Simulation summary

- trigonal InGaAsSb [No. 156]: PET-OMat-S (machine-learned potential) average volume per atom 30.2 A^3/atom
- trigonal SnSi3 [No. 156]: MACE-MPA-0 (machine-learned potential) average volume per atom 24.0 A^3/atom
- orthorhombic IrNiSi2 [No. 26]: DFT (PBE) average volume per atom 13.4 A^3/atom
- trigonal Ta2NbCN2 [No. 156]: MACE-MPA-0 (machine-learned potential) average volume per atom 11.1 A^3/atom